Formula	Symmetry	System	Functional	Remark	Result	measured
orthorhombic InGaAlP$_3$	Imm2	-	GW (G0W0 from PBE)	-	theoretical bandgap energy 2.11 eV	-
orthorhombic K$_2$CdCrF$_7$	Imma	-	PBE+U	-	mean atomic volume 16.6 Å3/atom	-
monoclinic InGa$_5$S$_6$	Cm	-	PBE+D3(BJ)	-	directionally averaged hole effective mass (harmonic mean) 0.376 m₀	-
orthorhombic Ag$_6$ZnSn	Pmm2	-	PET-OMAD-S (machine-learned potential)	-	G$_H$ 26.83 GPa; E$_{Hill}$ 73.76 GPa	-
monoclinic NaLiP$_2$Se$_4$	Cm	-	HSE06@PBE	-	theoretical minimum vertical band gap 0.455 eV	-
trirutile-type magnesium ditantalate	-	at 16 GPa	PBEsol	-	static dielectric constant ε$_0$ 25.6	MgTa2O6 (P42/mnm) at ambient pressure: static permittivity 28 (ceramic, 298 K)
InVC2	P3m1	-2% uniaxial strain along [0001]	PET-MAD-S 1.6 (machine-learned potential)	-	strain-induced change in total energy 2.970 meV per atom; uniaxial stress (+ tensile, − compressive) -3.320 GPa	-
monoclinic In$_2$GaAlSb$_4$	Cm	+1.5% biaxial strain in the (001) plane	PBE	-	strain-induced change in total energy 3.227 meV per atom; average of the two in-plane principal stresses (tension taken as positive) 1.045 GPa	-
trigonal CoPtAl	P3m1	-	PBEsol	-	density of electronic states g(E) within roughly 0.2 eV on either side of the Fermi level 0.844 states/eV per atom; mean carrier speed at the Fermi energy 3.203 10⁵ m/s; spin polarization near the Fermi level -22.63 %; maximum atom-resolved spin moment 0.574 Bohr magnetons	-
trigonal KAlGeO$_4$	P31c	-	MACE-MPA-0 (machine-learned potential)	-	E$_f$ -2.43 eV per atom	-
SnSSe	-	sheet	LDA (VWN)	-	theoretical bandgap energy 0.89 eV	-
NaHZr2O5	Cm	-	BLYP	-	directionally averaged hole effective mass (harmonic mean) 1.681 m₀	-
monoclinic PtNiGeSi	Pm	at 5 GPa	PBE	-	density of electronic states g(E) within roughly 0.2 eV on either side of the Fermi level 0.350 states/eV per atom	-
RbCl	Pm-3m	+1% biaxial strain in the (110) plane	PET-OMat-S (machine-learned potential)	-	strain-induced change in total energy 0.554 meV per atom; average of the two in-plane principal stresses (tension taken as positive) 0.269 GPa	-
orthorhombic aluminum orthoniobate	Pnc2	-	AM05	-	lowest zone-centre optic mode frequency (negative when imaginary) 142.2 cm-1	-
Ta2TiC3	P-3m1	-3% uniaxial strain along [0001]	PBEsol	-	density of electronic states g(E) within roughly 0.2 eV on either side of the Fermi level 0.315 states/eV per atom; strain-induced change in total energy 14.68 meV per atom; uniaxial stress (+ tensile, − compressive) -14.30 GPa	-
orthorhombic TiMoGeSi$_3$	Amm2	-	MS2	doubtful: it includes the strain energy of another functional's geometry	E$_f$ -0.29 eV per atom	-
trigonal MoReSe$_3$Te	P3m1	-	LDA	-	magnetic moment 0.00 Bohr magnetons per atom	-
hexagonal ordered In$_{0.5}$Ga$_{0.5}$Se	P-6m2	-	PBE+D3(BJ)	without LO-TO splitting	ω$_{max}$(Γ) 290 cm-1	-
CuAu-ordered GaSb$_{0.5}$As$_{0.5}$	P-4m2	+0.5% biaxial strain in the (001) plane	HSE06	-	theoretical bandgap energy 0.37 eV	unstrained GaSb0.5As0.5 (alloy, F-43m): band gap 0.81 eV
PdSn	Pnma	-1% biaxial strain in the (100) plane	PET-OMat-S (machine-learned potential)	-	strain-induced change in total energy 0.709 meV per atom; average of the two in-plane principal stresses (tension taken as positive) -0.588 GPa	-
tetragonal NaAlTe$_2$	I4/mcm	-	PBE	doubtful	directionally averaged hole effective mass (harmonic mean) 0.656 m₀	-
Ge2Ga2Te5	P-3m1	+3% biaxial strain in the (0001) plane	r2SCAN+rVV10	-	average of the two in-plane principal stresses (tension taken as positive) 2.544 GPa	-
PtFeRu2O6	Cmmm	-	r2SCAN	-	magnetic moment 0.00 Bohr magnetons per atom	-